DFT results

Q: What does HSE06 on r2SCAN geometries give for a Zn atom (neighbours O at 1.91, 1.92 and 1.96 Å; nearest metal In at 2.81 Å; 2.18 Å from the defect) at an O vacancy (charge +1; the missing O was bonded to 1 In, 1 Ga and 1 Zn; nearest metals In at 1.8 Å, Ga at 2.2 Å, Zn at 2.2 Å, Zn at 2.8 Å and Ga at 3.0 Å) in amorphous InGaZnO<sub>4</sub> cooled from the melt at 3 K/ps (remark: not checked against measurements; a learned potential made the glass; it may ionize in a larger cell; the isotropic part lacks core polarization; this form is never the stable one in HSE06)?
A: The A<sub>iso</sub>(⁶⁷Zn) is 130 MHz, the ⁶⁷Zn hyperfine tensor eigenvalue closest to zero is 122 MHz, the principal ⁶⁷Zn HFCC (middle in magnitude) is 123 MHz and the principal ⁶⁷Zn hyperfine coupling constant of largest magnitude is 145 MHz.

Task: estimate the DFT (r2SCAN) result for a Zn atom (neighbours O at 1.93, 2.04 and 2.08 Å; H at 1.82 Å; nearest metal Zn at 2.84 Å; 1.69 Å from the defect) at an O vacancy holding one H (charge 0; as H on metal; the missing O was bonded to 1 In, 1 Ga and 2 Zn; nearest metals Zn at 1.7 Å, Zn at 1.9 Å, Ga at 2.2 Å, In at 2.3 Å and Zn at 2.8 Å) in In-Ga-Zn oxide (amorphous, 1:3:6 metal atomic ratio) (remark: not checked against measurements; a learned potential made the glass; it may ionize in a larger cell; the isotropic part lacks core polarization; this form is never the stable one in HSE06).
Answer: A<sub>iso</sub>(⁶⁷Zn) 143 MHz, ⁶⁷Zn hyperfine tensor eigenvalue closest to zero 135 MHz, principal ⁶⁷Zn HFCC (middle in magnitude) 140 MHz and principal ⁶⁷Zn hyperfine coupling constant of largest magnitude 154 MHz